Calculated properties

| Compound | Space group | Functional | Remark | Calculated electronic band gap [eV] |
|---|---|---|---|---|
| SrAg2F4 | Cmmm | HSE06 hybrid DFT | - | 2.93 |
| cubic LiCs2AsBr6 | Fm-3m, cubic | HSE06 hybrid DFT | - | 3.01 |
| monoclinic U3Cs2S8 | C2/m, monoclinic | r2SCAN+rVV10 | - | 0.17 |
| orthorhombic MoNa2RbF6 | Pnnm, orthorhombic | HSE06 hybrid DFT | - | 3.81 |
| tetragonal MnHf10Sb5 | I422, tetragonal | r2SCAN meta-GGA | - | 0.00 |
| BaNd2S4 | Pnma | r2SCAN+rVV10 | 4f levels left out | 1.92 |
| monoclinic SnBe2As3 | Cc, monoclinic | HSE06 hybrid DFT | - | 0.00 |
| tetragonal K2N3Cl | P4/mbm, tetragonal | HSE06 hybrid DFT | - | 5.07 |
| triclinic ScPSe3S | P-1, triclinic | HSE06 hybrid DFT | - | 2.00 |
| Cs(NH3)2Te | C2/c | HSE06 hybrid DFT | - | 0.00 |
| orthorhombic Sn2MnSbS5 | Cmc21, orthorhombic | r2SCAN+rVV10 | - | 0.00 |
| monoclinic PdBa4SI2 | P2/m, monoclinic | r2SCAN+rVV10 | - | 0.00 |
| monoclinic PaK3Cl7 | Cm, monoclinic | HSE06 hybrid DFT | - | 3.27 |
| clinopyroxene FeCaGe2O6 | - | r2SCAN+U | - | 1.48 |
| triclinic C24H24CoN6O4 | P-1, triclinic | r2SCAN+rVV10 | - | 1.68 |
| monoclinic InK9Se7 | P21/c, monoclinic | r2SCAN+rVV10 | - | 2.22 |